DFT results

Compound; Symmetry; System; Theory; Electron affinity [eV]
Cu₂ClI(010) surface; Pmc2₁; 21.0 Å film; PBE+D3(BJ); 3.5